Calculated properties

crystal; symmetry; system; theory; result; observed
Al2AsSb; P-4m2; -1% uniaxial strain along [100]; PBEsol; electron effective mass 0.13 m₀; -
HfSi₂GeO₈; Cm, No. 8; -; PBE; calculated Eg 3.05 eV; -
theta-Al₂O₃; -; -1.6% (001) biaxial strain; CHGNet 0.3.0 (machine-learned potential); "energy relative to the unstrained structure 4.372 meV atom⁻¹; average in-plane stress (tensile positive) -4.689 GPa"; -
Co₂Pd₃Si₁₀; I4/mmm, No. 139; -0.8% (001) biaxial strain; r²SCAN; volume 14.3 Å3/atom; -
B2 LiCl; -; -; r²SCAN; ΔHf -1.76 eV atom⁻¹; LiCl (phase not stated): formation enthalpy = -409 kJ/mol (standard enthalpy)
SnSbF; P-6m2, No. 187; under an applied pressure of 4 GPa; PBE+D3(BJ); volume 19.4 Å3/atom; -
PtCuAl4; P4/mmm; -; PET-MAD-S 1.6 (machine-learned potential); volume 16.7 Å3/atom; -
ReNiBi; F-43m, No. 216; -; MACE-MPA-0 (machine-learned potential); volume 18.4 Å3/atom; -
β-Si₃N₄; -; -; r²SCAN; calculated Eg 4.90 eV; Si3N4 (amorphous): band gap = 5.0 eV (298 K)
AlB₅P₆; Amm2, No. 38; under an applied pressure of 1.5 GPa; PBE+D3(BJ); electronic density of states near the Fermi level (within about 0.4 eV) 0.078 states/eV per atom; -
rhombohedral In₂O₃; -; +1% (0001) biaxial strain; PBE; wavenumber of the lowest-lying optical phonon at the Brillouin zone centre (negative if imaginary) 116.1 cm^-1; -
AlGe₂TaO₆; Fm-3m, No. 225; -; LDA; calculated lowest direct band-gap energy E_dir 1.995 eV; -